Computed values

Calculations on the Be<sub>Si</sub> defect in Fe<sub>5</sub>B<sub>2</sub>Si (No. 140) (sublattice concentration 1/4) with PBEsol+DMFT yield a largest paramagnetic-state d-shell local moment at long times of 1.184 Bohr magnetons and a largest equal-time local magnetic moment of any d shell of 2.040 Bohr magnetons.

With HISS, we obtain for TiGeN<sub>2</sub>O (No. 9) a calculated energy gap of 4.63 eV.